Simulation summary

Q: What does PBEsol give for Hg3MgS4 in P-43m?
A: The elastic tensor component C44 is 24.15 GPa, the isotropic Poisson ratio (VRH) is 0.376, the longitudinal wave velocity of the polycrystalline aggregate is 3.562 km/s, the isotropic aggregate VS is 1.588 km/s and the Debye temperature ΘD from the average sound velocity is 183.4 K.

Q: What does PBEsol give for rhombohedral Mn3 Nb2 Sn1 in R-3m, no. 166?
A: The DOS within ~0.2 eV of EF is 1.061 states/eV per atom, the degree of spin polarisation around EF is 61.00 %, the shear modulus (VRH average) is 86.57 GPa, the Young's modulus (Voigt–Reuss–Hill average) is 228.1 GPa, the elastic tensor component C11 is 321.3 GPa and the elastic tensor component C12 is 176.1 GPa.

Task: estimate the v2-sregTM result for tetragonal ordered LaIn0.5Ga0.5 in P4/mmm, no. 123.
Answer: DOS within ~0.2 eV of EF 0.553 states/eV per atom and average band velocity magnitude at EF 3.446 10⁵ m/s

Q: What does BLYP give for tetragonal Br2 Cl4 Mn1 Rb2 in I4/mmm, no. 139 (cell parameters taken from K2MnCl4Br2)?
A: The largest on-site spin moment is 2.924 μB.